First-principles data

orthorhombic LaSiZn (Imma) | rev-vdW-DF2 | computed energy band gap 0.00 eV
otavite (cadmium carbonate) (R-3c) | PBEsol | arithmetic mean of the Voigt and Reuss shear moduli 35.21 GPa | E_VRH 94.84 GPa | c11 190.2 GPa | c12 99.25 GPa | c13 78.90 GPa
orthorhombic BaLaSi2 (Cmcm) | PET-OMAD-S (machine-learned potential) | ΔHf -0.63 eV atom⁻¹
hexagonal BaGa2Rh3 (P6/mmm) | PBEsol | in-plane ρ0 × λ (⊥ c) 22.45 10⁻¹⁶ Ω m² | (ρλ)_c 6.936 10⁻¹⁶ Ω m² | Poisson's ratio (Voigt–Reuss–Hill average) 0.293 | vL (polycrystal) 4.856 km s⁻¹ | vt (polycrystal) 2.628 km s⁻¹ | Debye temperature from elastic constants 333.8 K
orthorhombic Ga6InP7 (Imm2) | r2SCAN | lattice constant a 3.895 Å | cell parameter along the b axis 27.32 Å | lattice parameter c 5.517 Å | ρ 4.242 g/cm3 | mean nearest-neighbor separation 2.371 Å
orthorhombic AuCuPdZn (Pmmm) | HSE06 | density of electronic states g(E) within roughly 0.2 eV on either side of the Fermi level 0.166 states/eV per atom | average Fermi velocity 7.967 10⁵ m/s
monoclinic Ge4PbSi3 (Pm) | PET-OMat-S (machine-learned potential) | cell volume per atom 24.4 Å3/atom
Au2Tl2I3Br5 (P1) | DD-r2SCANH | computed minimum direct band gap 1.585 eV
cubic HgMg3S4 (P-43m), (110)-plane biaxial strain: +3% | PBEsol+D4 | cell volume per atom 23.5 Å3/atom
cubic calcium hexafluoroplumbate (Fm-3m), at 4 gigapascals | PBEsol | computed energy band gap 3.98 eV
tetragonal BHg2LiSe4 (I-4), (001)-plane biaxial strain: -3% | PBEsol | lowest zone-center optical phonon frequency (negative if imaginary) 27.37 cm^-1
rhombohedral Al3As5BGa (R3m), (0001)-plane biaxial strain: -0.75% | HSE06 | strain along the (0001) plane normal 0.340 %
C49 titanium disilicide, +4.5% [001] uniaxial strain, lateral dimensions fixed | LDA | density of electronic states g(E) within roughly 0.2 eV on either side of the Fermi level 0.282 states/eV per atom | ΔE vs. the undeformed cell 26.29 meV per atom | uniaxial stress (+ tensile, − compressive) 13.14 GPa
monoclinic ClLaO3Se (P21/m) | r2SCAN | mean electronic dielectric constant ε∞ 2.873 | directionally averaged long-wavelength refractive index 1.695
kesterite AgCuSe4SnZn | PBEsol (remark: without LO-TO splitting) | top zone-centre optical mode 216 cm^-1
Ba2CaAl (P4mm) | r2SCAN | cell volume per atom 44.2 Å3/atom